Calculated properties

1. Ti₂CN in I4₁/amd, no. 141, vacancy-mediated migration of Mo, ordered alloy, substitutional on the Ti site, paired with a Ti vacancy: RPBE on r2SCAN geometries (remark: not checked against measurements) vacancy–solute binding energy, positive for attraction 0.35 eV
2. hydrogenated amorphous silicon carbonitride (SiCN:H) with 39% H (modelled as Si36N22C28H54), reaction Si-C + H2 → Si-H + H-C of one molecule with one Si-C bond, at one 1.89 Å bond picked for a low product, with the attacked Si bonded to 1 H, 1 N and 2 C, and the leaving C to 1 H and 3 Si at angles of 90°, 110° and 146° to the bond, at the transition state: r2SCAN+rVV10 (remark: the glass is a bond-switching model) imaginary-mode wavenumber with the rest of the host held rigid 944 cm^-1, r(Si_attacked–C_leaving) 2.19 angstrom, distance of the molecule's attacking hydrogen atom from the attacked silicon atom 1.71 angstrom, interatomic distance between the reacting molecule's attacking H and the migrating H 1.19 angstrom, interatomic distance between the departing C and the migrating H 1.29 angstrom
3. aqueous-phase equilibrium with reactants [Cu(H₂O)₄]⁺ + C₆H₅N₃ and products [Cu(C₆H₅N₃)(H₂O)₂]⁺ + 2 H₂O, ligand, in any protonation state: benzotriazole: PBE0-D3(BJ)/SMD//B3LYP-D4 with no outer waters (remark: the same calculation in ωB97M-V/SMD missed its lab check; the method's mean absolute error on like measurements is 8.8 log units) log10 of the complex formation constant at 25 °C 6.3
4. MoO₂Cl₂ on the 2×1 Si(100) surface, each dimer half NH₂- and half H-terminated, with the NH₂ ends all on one side of the row, coverage 0.85 per nm², reacted: split into MoOCl2 (on N) and O (on Si), 1 Mo-O bond opened: ωB97M-V//r2SCAN+rVV10 (remark: not checked against measurements; other products may be lower) reactive adsorption energy from the gas (negative if exothermic) -3.38 eV
5. GaN, Fe at an interstitial site: DD-RSH-CAM r_min(Fe–N), charge state q = +3 1.94 angstrom, r_min(Fe–N), charge state q = +2 1.99 angstrom, r_min(Fe–N), charge state q = +1 2.11 angstrom
6. pseudomorphic osmium on niobium (110), coverage of 1 monolayer: r2SCAN+rVV10 (remark: a stack has a lower form in a 2×2 cell) electron work function 4.61 eV, d_min between first-ML atoms and substrate Nb 2.56 angstrom, Bader atomic charge averaged over the first layer -0.60 e, top-layer spin magnetic moment per atom (Hirshfeld, absolute value) 0.00 μB, top-layer εd relative to EF -1.45 eV
7. hexagonal 2H-MoSe₂ (P63/mmc) with Mo sites 3.12% occupied by V (5.0×10²⁰ dopants/cm³), charge-neutral periodic doped supercell of the layered bulk, at the pristine r2SCAN+rVV10 lattice parameters: r2SCAN on r2SCAN+rVV10 geometries (remark: not checked against measurements) spin-orbit correction to the Fermi level's depth below the valence band maximum of the undoped host with rigid bands at the same hole density 0.002 eV
8. amorphous In-Ga-Zn oxide (In:Ga:Zn = 5:1:3), O atom (bonded to 2 In and 2 Zn; 3.17 Å from the defect) at interstitial H (charge -1; as H on metal; nearest metals Zn at 1.7 Å, In at 1.9 Å, In at 2.9 Å, Zn at 3.1 Å and In at 3.5 Å): DFT-r2SCAN (remark: not checked against measurements; a learned potential made the glass; usually not the lowest form at this charge; includes a lasting rearrangement of the glass; without the cell's charged background, about 0.2 eV higher per unit of positive charge; with the core hole its sign may differ) initial-state O 1s binding energy relative to the average for oxygen in the defect-free film -0.05 eV, initial-state ΔBE(O 1s) vs. the same atom without the defect 0.26 eV